First-principles data

According to DFT (LDA), Heusler Co2SnTi (remark: doubtful) has a density of states within about 0.2 eV of the Fermi energy of 0.772 states/eV per atom and a spin polarisation of the electronic states near the Fermi level of -4.48 %.